{"formula": "orthorhombic Zn3S2Se", "sg": "Imm2, #44", "xc": "DFT-HSE06", "heat of formation [eV per atom]": -0.93}
{"formula": "trigonal ordered AlAs0.5Sb0.5", "sg": "P3m1, #156", "xc": "DFT-PBEsol", "heat of formation [eV per atom]": -0.24}
{"formula": "rhombohedral BaRh2Cd", "sg": "R-3m, #166", "xc": "DFT-r2SCAN", "heat of formation [eV per atom]": -0.24}
{"formula": "Ba2AuAlO4", "sg": "P4/mmm", "xc": "DFT-HSE06", "remark": "doubtful: it includes the strain energy of another functional's geometry", "heat of formation [eV per atom]": -2.39}
{"formula": "tetragonal Sr2F2ClBr", "sg": "P4mm, #99", "xc": "DFT-PBEsol", "heat of formation [eV per atom]": -3.25}
{"formula": "triclinic PtSe2I6", "sg": "P-1, #2", "xc": "PET-OMat-S+D3(BJ) (machine-learned potential)", "heat of formation [eV per atom]": -0.35}
{"formula": "tetragonal Ta3Cu2", "sg": "I4/mmm, #139", "xc": "DFT-HSE06", "heat of formation [eV per atom]": 0.04}
{"formula": "trigonal SrScAu2Ga2", "sg": "P-3m1, #164", "xc": "DFT-HSE06", "heat of formation [eV per atom]": -0.78}
{"formula": "In3Al2N4Sb", "sg": "R3m", "xc": "DFT-PBEsol", "heat of formation [eV per atom]": -0.34}
{"formula": "tetragonal CuAgHgSiTe4", "sg": "I-4, #82", "xc": "DFT-PBEsol", "heat of formation [eV per atom]": -0.07}
{"formula": "cubic NbPdCu4", "sg": "F-43m, #216", "xc": "r²SCAN+SOC", "heat of formation [eV per atom]": -0.10}
{"formula": "orthorhombic ordered MnAl0.5In1.5", "sg": "Fmmm, #69", "xc": "AM05", "remark": "doubtful: it includes the strain energy of another functional's geometry", "heat of formation [eV per atom]": 0.14}
{"formula": "monoclinic ordered Ga0.25Al0.25In0.5Sb", "sg": "Cm, #8", "xc": "AM05", "heat of formation [eV per atom]": -0.11}
{"formula": "hexagonal CaCu3B2", "sg": "P6/mmm, #191", "xc": "MS-PBEl", "heat of formation [eV per atom]": 0.20}
{"formula": "tetragonal Ti4FeNi", "sg": "P4/mmm, #123", "xc": "DFT-r2SCAN", "heat of formation [eV per atom]": -0.19}
{"formula": "BaIn2Se2Te2", "sg": "Cccm", "xc": "DFT-r2SCAN", "heat of formation [eV per atom]": -1.10}
{"formula": "monoclinic NaSe2F2", "sg": "C2/m, #12", "xc": "WC", "heat of formation [eV per atom]": -1.30}
{"formula": "hexagonal LaScO3", "sg": "P-6m2, #187", "xc": "DFT-PBEsol", "heat of formation [eV per atom]": -3.25}
{"formula": "monoclinic ordered In0.5Ga0.5P0.25Sb0.25As0.5", "sg": "Pm, #6", "xc": "DFT-r2SCAN", "heat of formation [eV per atom]": -0.33}
{"formula": "cubic MnRu2Sb", "sg": "Fm-3m, #225", "xc": "DFT-HSE06", "heat of formation [eV per atom]": -0.39}
{"formula": "orthorhombic ordered Mg0.25Hg0.25Zn0.5O", "sg": "Pmm2, #25", "xc": "DFT-HSE06", "remark": "doubtful: it includes the strain energy of another functional's geometry", "heat of formation [eV per atom]": -1.47}
{"formula": "trigonal ZrSn2S2Se4", "sg": "P-3m1, #164", "xc": "rVV10", "heat of formation [eV per atom]": -0.70}
{"formula": "In3Ga2N5", "sg": "Imm2", "xc": "DFT-PBEsol", "heat of formation [eV per atom]": -0.19}
{"formula": "orthorhombic ordered ZrBr2.5Cl0.5", "sg": "Amm2, #38", "xc": "DFT (LDA)", "remark": "doubtful: it includes the strain energy of another functional's geometry", "heat of formation [eV per atom]": -1.77}